Calculated properties

## SbAs7 in Pm, monoclinic
PBE+D3 results
remark: doubtful
DOS within ~0.2 eV of EF: 0.096 states/eV per atom